| compound | symmetry | functional | result |
|---|---|---|---|
| Ca4PtGa | C2/c | DFT-r2SCAN | Ca 3d partial density of states at the Fermi level per eV per Ca atom 0.42; Pt 5d partial density of states at the Fermi level per eV per Pt atom 0.089; Ga 4s partial density of states at the Fermi level per eV per Ga atom 0.027; Ga 4p partial density of states at the Fermi level per eV per Ga atom 0.96 |
| ScNiRh4Ga2 | P4/mmm | DFT-r2SCAN | heat of formation -0.73 eV atom⁻¹ |
| RhRuF6 | P312 | DFT-HSE06 | theoretical direct gap E_g^dir 2.54 eV |
| LaY3Pt8 | P3m1 | DFT-r2SCAN | mean atoms-in-molecules (AIM) charge on La 1.52 e; mean atoms-in-molecules (AIM) charge on Y 1.76 e; mean atoms-in-molecules (AIM) charge on Pt -0.85 e |